DFT results

We ran LAK on the (110) surface of NaLaO2 [I41/amd] (10.2 Å film) and found that its calculated Eg^dir is 2.292 eV.
When a 2D sheet of BiSbTe2Se [R3m] (thickness of 2 layers) is calculated with LDA, the cleaving energy is 0.4 J m⁻².
We ran LDA on NbTaHf2N4 [Pmm2] and found that its density of states within about 0.4 eV of the Fermi energy is 0.316 states/eV per atom.
When a 2D sheet of alpha-titanium(III) chloride (1-layer-thick film) is calculated with HSE06, the maximum site-projected spin moment is 0.918 μB.
We ran HSE06@PBE on Ga2InP3 [P63mc] and found that its calculated band-gap energy is 1.7 eV.
When PtOsO4(010) surface [Cmmm] (film 9.7 angstroms in thickness) is calculated with PBE, the E_surf is 0.9 J m⁻².
When the (010) facet of BiSI (bismuth sulfide iodide) [Pnma] (film 4.2 angstroms in thickness) is calculated with PW91 (remark: doubtful: it includes the strain energy of another functional's geometry), the E_surf is 0.1 J m⁻².
When Mg4Ca2AsN3 [Cm] is calculated with PET-MAD-S 1.6 (machine-learned potential), the G_VRH is 51.05 GPa, the Young's modulus (Voigt–Reuss–Hill average) is 126.9 GPa, the max. Γ phonon freq. (computed cell) is 518.0 1/cm, the excess enthalpy over a mechanical mixture of P-3m1 CaMg2N2 and P-3m1 CaMg2As2 is 143.1 meV atom⁻¹, the Voigt-Reuss-Hill Poisson ratio ν_VRH is 0.243 and the vL (polycrystal) is 6.921 km/s.
We ran PBEsol on PtZrSi2(010) surface [Pmc21] (film 20.8 angstroms in thickness) and found that its WF is 3.1 eV.
When GaInAsSb(11-20) surface [R3m] (film 4.3 angstroms in thickness) is calculated with PBE, the VBM depth below vacuum is 4.9 eV.
When the (100) surface of ε-Ag3Sn [Pmmn] (4.9 Å film) is calculated with PBE, the average nearest-neighbor distance is 2.984 Å, the extent of the slab's atomic coordinates along the surface normal is 2.584 Å and the shortest interatomic distance is 2.978 Å.
We ran PBEsol on the (11-20) surface of Mg2AsI [R3m] (8.8 Å film) and found that its average nearest-neighbor distance is 2.590 Å, its extent of the slab's atomic coordinates along the surface normal is 7.415 Å and its shortest interatomic distance is 2.454 Å.